DFT results

At the r2SCAN+rVV10 level, Ge2 Hg3 Se8 Tl2 (space group #16) shows a heat of formation of -0.34 eV/atom.

Experimentally, CuBr2 (C2/m) has a formation enthalpy of -138.5 kJ/mol (298 K). At the rev-vdW-DF2 level, CuBr2 (space group C2/c) shows a heat of formation of -0.22 eV/atom.

According to r2SCAN, LiEu2RhN2 (space group Pmmm) has a heat of formation of -0.81 eV/atom.

According to r2SCAN+rVV10, Cs₂ThBr₆ (space group P3̄m1, #164) has a heat of formation of -2.09 eV/atom.

According to rev-vdW-DF2, S3 Se1 Th2 (space group #11) has a heat of formation of -2.08 eV/atom.

At the r2SCAN+U+rVV10 level, Br2 Cl1 Co2 I1 (space group #17) shows a heat of formation of -0.62 eV/atom.

At the r2SCAN level, caesium niobate (CsNbO$_{3}$) (space group #99) shows a heat of formation of -2.68 eV/atom.

According to PBEsol, intermetallic Sc$_{2}$CuHg (space group #225) has a heat of formation of -0.37 eV/atom.